| crystal | space group | case | method | calculated band gap [eV] |
|---|---|---|---|---|
| CaBi2O6 | P-31m | +1% biaxial strain in the (0001) plane, other dimensions held | HSE06 | 2.6 |